Calculated properties

When ordered MoS₀.₂₅Se₁.₂₅Te₀.₅ in Pm (-2.25% uniaxial strain along [010]) is calculated with PBE+D3(BJ), the longest Se–X distance (X = first-shell neighbor) is 2.542 Å and the mean ε_trans is 0.406 %.
When HfSnS₂Se₂ in Pm (at 4 GPa) is calculated with PBE+D3(BJ), the longest Se–X distance (X = first-shell neighbor) is 2.687 Å and the (V − V0)/V0 is -8.756 %.
We ran PBE on CuGaSSe in Cc (-1.2% biaxial strain in the (100) plane) and found that its longest Se–X distance (X = first-shell neighbor) is 2.460 Å and its strain perpendicular to the (100) plane is 0.810 %.
We ran PBEsol on BaCoOSe in Cmcm and found that its longest Se–X distance (X = first-shell neighbor) is 2.395 Å.